At the r²SCAN level, KTaSe3 [P63mc, hexagonal] shows a density of 5.28 g/cm³, an energy above competing phases of -47 meV/atom and a cohesive energy of 4.37 eV/atom.

At the r2SCAN+rVV10 level, CsNaPtS2 [Cmc21, orthorhombic] shows a magnetic moment of 0.00 μB/atom.

According to r2SCAN+rVV10, TaPO2N2 [C2/c, monoclinic] has a density of 7.45 g/cm³ and a cohesive energy of 6.36 eV/atom.

At the r²SCAN level, K3Cu2Mn2F12 [C2/m, monoclinic] shows a largest atomic moment of 3.80 μB, a magnetisation of 0.31 T, a size of the spin polarisation at Fermi level of 100 % and a lead of parallel spins over the best other order of 7.5 meV per magnetic atom.

At the GGA-PBE level, CaMgZn [Pnma] shows a magnetic moment of 0.00 μB/atom.

At the vdW-DF-cx level, TlSbP2Se6 [R3, rhombohedral] shows an exfoliation energy of 17.0 meV/Å².

At the the learned potential PET-OMATPES, at its own relaxed structure and not DFT's level, Cu2MnSc2S5 [P1, triclinic] shows a volume in a learned potential, at its own relaxed structure of 18.70 Å³ per atom, a formation energy in a learned potential, at its own relaxed structures of -1.373 eV per atom and an energy above rivals in a learned potential, at its own relaxed structures of 30 meV per atom.

According to r2SCAN with independent particles and HSE06's gap, at 589 nm, LaCuS2 [P21/c, monoclinic] (gap: HSE06, wavelength: 589, thickness: 500) has a refractive index at 589 nm, if that lies below the direct gap of 3.07 and a birefringence at 589 nm, if that lies below the direct gap of 0.200.

At the r2SCAN+U, with Eu²⁺ and U = 5 eV level, PbEu3S4 [Cmmm, orthorhombic] shows a position of the lowest empty 4f level by r2SCAN+U of 10.5 eV and a position of the highest filled 4f level by r2SCAN+U of 0.4 eV.

At the HSE level, LiSbO3 [C2/m] shows a calculated band gap of 4.82 eV.

According to r2SCAN+U, Fe2CrO6 [C2, monoclinic] has a calculated least direct gap of 1.60 eV.

At the r²SCAN level, SrAu2O4 [I41/a, tetragonal] shows a calculated band gap of 1.95 eV.

At the r²SCAN level, Sc2Al4O9 [P-3c1, trigonal] shows a density of 3.97 g/cm³ and a cohesive energy of 6.62 eV/atom.

At the GGA-PBE level, Sr2ThP2 [R-3m, rhombohedral] shows a calculated band gap of 0.00 eV.

According to r2SCAN+rVV10, Cs2ScIO6 [Fm-3m, cubic] has a calculated least direct gap of 1.96 eV.

At the GGA-PBEsol level, ZnTh2HfP2N8 [C2, monoclinic] shows a density of 8.36 g/cm³.